PBE0-D3(BJ) run on gas-phase reaction TeMe(OSiMe3) → TeMe + OSiMe3 finished: interatomic distance from tellurium to the oxygen atom of the leaving ligand in the reactant = 1.957 Å, sum of Wiberg-Mayer bond orders to the leaving ligand = 0.79, relaxed bond stiffness (inverse compliance) of the bond being cleaved = 322 N/m, q_Bader(leaving ligand) in the reactant = -0.58 e, vertical electronic dissociation energy (unrelaxed fragments) = 294 kJ mol⁻¹